Computed values

Within r²SCAN, NaCrP2S6 (No. 43) is found to have a calculated Eg of 2.14 eV.

Within r²SCAN, ZrTa2C2 (No. 8) is found to have a calculated Eg of 0.00 eV.